r2SCAN+rVV10 run on Au (space group P-3) finished: formation enthalpy = 0.0 eV/atom